## Co2Hf3Ge4(010) surface (space group C2/m), 6.0 Å film
r2SCAN meta-GGA results
density of states within about 0.2 eV of the Fermi energy: 0.475 states/eV per atom
spin polarization P close to the Fermi level: -6.01 %
largest single-site spin moment (m_max): 1.539 μB

## Ni7Si3 (space group C2/m), (100) surface, 17.9 Å film
BEEF-vdW results
density of states within about 0.2 eV of the Fermi energy: 0.507 states/eV per atom

## BaMnRhP2(100) surface (space group I-4m2), 5.9 Å film
HSE06 hybrid DFT results
density of states within about 0.2 eV of the Fermi energy: 0.174 states/eV per atom
spin polarization P close to the Fermi level: -8.10 %
largest single-site spin moment (m_max): 3.643 μB

## TiMoSi (space group Pnma), (001) surface, 4.0 Å film
HISS results
density of states within about 0.2 eV of the Fermi energy: 0.667 states/eV per atom

## Ba2As(110) surface (space group Fm-3m), 16.4 Å film
vdW-DF2 results
density of states within about 0.2 eV of the Fermi energy: 1.340 states/eV per atom

## Hf2Zn2Ga (space group Cmmm), (110) surface, 8.0 Å film
mTASK results
density of states within about 0.2 eV of the Fermi energy: 0.673 states/eV per atom

## Hf3TiBi2P2(11-20) surface (space group P3m1), 9.4 Å film
DFT (PBEsol) results
density of states within about 0.2 eV of the Fermi energy: 0.535 states/eV per atom

## TaNbCrRu (space group P4mm)
MS-PBEl results
density of states within about 0.2 eV of the Fermi energy: 0.353 states/eV per atom
mean Fermi speed: 4.363 10⁵ m/s

## chromium sesquioxide (Cr2O3), (010) thin film, about 8 Å thick, with Mn for the outermost Cr
DFT (PBEsol) results
density of states within about 0.2 eV of the Fermi energy: 0.238 states/eV per atom
largest single-site spin moment (m_max): 3.265 μB

## BaHfAu2Ga2(11-20) surface (space group P-6m2), 6.7 Å film
r2SCAN meta-GGA results
density of states within about 0.2 eV of the Fermi energy: 0.477 states/eV per atom

## Fe3Pt(0001) surface (space group P63/mmc), 10.6 Å film
HSE06 hybrid DFT results
remark: doubtful: the cells may be in different spin or electronic states, so their differences needn't come from the stated change
density of states within about 0.2 eV of the Fermi energy: 0.262 states/eV per atom
spin polarization P close to the Fermi level: -11.88 %
largest single-site spin moment (m_max): 3.393 μB

## La3Zn2Al(110) surface (space group P4/mmm), 10.4 Å film
HSE06 hybrid DFT results
density of states within about 0.2 eV of the Fermi energy: 0.702 states/eV per atom

## V3W6Cr2 (space group C2/m), (110) surface, 12.7 Å film
r2SCAN meta-GGA results
density of states within about 0.2 eV of the Fermi energy: 0.630 states/eV per atom

## Ni2AgAl3 (space group P3m1)
DFT-LDA results
density of states within about 0.2 eV of the Fermi energy: 0.440 states/eV per atom

## Ag2Cu7(11-20) surface (space group R-3), 6.8 Å film
DFT-LDA results
density of states within about 0.2 eV of the Fermi energy: 0.359 states/eV per atom

## NbVRu2 (space group P4/mmm)
r2SCAN+rVV10 results
density of states within about 0.2 eV of the Fermi energy: 0.815 states/eV per atom
mean Fermi speed: 3.942 10⁵ m/s

## PtPd3Au2(101) surface (space group P4/mmm), 13.6 Å film
r2SCAN meta-GGA results
density of states within about 0.2 eV of the Fermi energy: 1.198 states/eV per atom

## MgTi(101) surface (space group P4/nmm), 16.4 Å film
r2SCAN+rVV10 results
density of states within about 0.2 eV of the Fermi energy: 0.663 states/eV per atom

## Ta3Nb4 (space group I4/mmm), (110) surface, 4.6 Å film
HSE06 hybrid DFT results
remark: doubtful
density of states within about 0.2 eV of the Fermi energy: 1.042 states/eV per atom

## MgScNi(001) surface (space group Cmcm), 9.4 Å film
HSE06 hybrid DFT results
density of states within about 0.2 eV of the Fermi energy: 0.612 states/eV per atom

## Ti5Mo3 (space group P4/mmm), (110) surface, 11.2 Å film
r2SCAN meta-GGA results
density of states within about 0.2 eV of the Fermi energy: 1.329 states/eV per atom

## La2Pd6B(0001) surface (space group P-3m1), 5.3 Å film
HSE06 hybrid DFT results
density of states within about 0.2 eV of the Fermi energy: 0.295 states/eV per atom

## Ta4Ga2N(100) surface (space group Pbam), 10.8 Å film
DFT (PBEsol) results
density of states within about 0.2 eV of the Fermi energy: 0.641 states/eV per atom

## Pt2Ag3 (space group P42/m)
optB88-vdW results
density of states within about 0.2 eV of the Fermi energy: 0.491 states/eV per atom

## RhAu8(001) surface (space group I4/mmm), 4.1 Å film
HSE06 hybrid DFT results
remark: doubtful
density of states within about 0.2 eV of the Fermi energy: 0.404 states/eV per atom

## Ta2Nb5Co6 (space group R-3m), (10-11) surface, 12.6 Å film
DFT (PBEsol) results
density of states within about 0.2 eV of the Fermi energy: 1.280 states/eV per atom

## MnFeGa(110) surface (space group I4mm), 9.2 Å film
DFT (PBEsol) results
remark: doubtful
density of states within about 0.2 eV of the Fermi energy: 0.830 states/eV per atom
spin polarization P close to the Fermi level: 8.19 %

## Hf2PbC (space group P63/mmc), (11-20) surface, 8.3 Å film
EV93 results
density of states within about 0.2 eV of the Fermi energy: 0.468 states/eV per atom

## NiCuAl2 (space group Fm-3m), (110) surface, 10.3 Å film
DFT-LDA results
density of states within about 0.2 eV of the Fermi energy: 0.359 states/eV per atom

## HfIrSn (space group F-43m)
DFT (PBEsol) results
density of states within about 0.2 eV of the Fermi energy: 1.318 states/eV per atom
mean Fermi speed: 2.618 10⁵ m/s
Hill-averaged shear modulus G_H: 47.44 GPa
Young's modulus E in the Hill approximation: 129.4 GPa
elastic stiffness coefficient c11: 232.3 GPa
elastic stiffness coefficient c12: 122.0 GPa

## Ti2RhN (space group R-3m)
HISS results
density of states within about 0.2 eV of the Fermi energy: 0.521 states/eV per atom
mean Fermi speed: 4.333 10⁵ m/s

## La2AuGe(110) surface (space group P4/mmm), 10.3 Å film
r2SCAN meta-GGA results
remark: doubtful
density of states within about 0.2 eV of the Fermi energy: 0.634 states/eV per atom